First-principles data

Task: estimate the HSE06 ΔSCF on r2SCAN+rVV10 geometries result for a C atom (in C5H8O2; bonded to O and 3 C; C-O 1.42 Å, C-C 1.49 to 1.52 Å) of reacted acetylacetone (enol) (turned into C6H11O2 (with CH3 from the slab, on Si)) on a-SiO2 (4.1 Si-CH3/nm²) (surface concentration Γ = 0.69 nm⁻²) (remark: its lab check passed, but had no case like this; one small patch, and a learned potential made the glass; other products may be lower).
Answer: core-level C 1s binding energy (from the vacuum level of the adsorbate-free surface, calibrated to one measured line) 291.45 eV

Q: What does RPBE ΔSCF on r2SCAN+rVV10 geometries give for a C atom (in C2H6NSi; bonded to 3 H and N; one of 2 alike) of reacted SiH3(NMe2) (split into C2H7NSi (on Ru) and 2 × H (on Ru)) on O-precovered Ru(0001) (0.25 ML, hcp sites, 2×2) (surface concentration Γ = 0.99 nm⁻²) (remark: its lab check passed, but had no case like this; other products may be lower; the hole is probably overscreened in this small cell)?
A: The core-level C 1s binding energy (from the Fermi level, calibrated to one measured line) is 286.02 eV.

Q: What does HSE06 ΔSCF on r2SCAN+rVV10 geometries give for a C atom (in C4F5; bonded to 2 F and C; 2.6 Å above the adsorbate-free surface's top heavy atom) of reacted hexafluorobutadiene (split into C4F5 (on Si) and F (on Si)) on H/Si(100)-(2×1) (1 ML, one H per dimer atom) (surface concentration Γ = 0.85 nm⁻²) (remark: its lab check passed, but had no case like this; other products may be lower; less sure, as electrons probably drifted into a level that the hole pulls down)?
A: The core-level C 1s binding energy (from the vacuum level of the adsorbate-free surface, calibrated to one measured line) is 293.87 eV.

Task: estimate the r2SCAN ΔSCF on r2SCAN+rVV10 geometries result for a C atom (in C4H12NSi; bonded to 3 H and N; one of 2 alike) of reacted SiMe2(NMe2)2 (split into C4H12NSi (on Al and O) and C2H6N (on Al)) on bare α-Al2O3(0001) (coverage 0.73 per nm²) (remark: its lab check passed, but had no case like this; other products may be lower).
Answer: core-level C 1s binding energy (from the vacuum level of the adsorbate-free surface, calibrated to one measured line) 290.91 eV

Task: estimate the HSE06 ΔSCF on r2SCAN+rVV10 geometries result for a C atom (bonded to H and 2 O) of intact adsorbed HCOOH on fluorinated monoclinic HfO2(-111), with 18.3 F per nm² (coverage 0.76 per nm²) (remark: its lab check passed, but had no case like this; the surface is metastable, as it has a lower form; a bond of the surface opens; less sure, as electrons probably drifted into a level that the hole pulls down).
Answer: core-level C 1s binding energy (from the vacuum level of the adsorbate-free surface, calibrated to one measured line) 296.82 eV

Q: What does PBEsol ΔSCF on r2SCAN+rVV10 geometries give for a C atom (in CH3In; bonded to 3 H and In) of reacted InMe3 (split into CH3In (on Mo) and 2 × CH3 (on Mo)) on p(2×1)-O/Mo(110) (0.5 ML, threefold hollow) (surface concentration Γ = 0.89 nm⁻²) (remark: its lab check passed, but had no case like this; other products may be lower)?
A: The core-level C 1s binding energy (from the Fermi level, calibrated to one measured line) is 284.10 eV.

Task: estimate the r2SCAN ΔSCF on r2SCAN+rVV10 geometries result for a C atom (bonded to 3 H and N; one of 8 alike) of intact adsorbed Hf(NMe2)4 on Ir(111) (clean surface) (surface concentration Γ = 0.98 nm⁻²) (remark: its lab check passed, but had no case like this).
Answer: core-level C 1s binding energy (from the Fermi level, calibrated to one measured line) 284.61 eV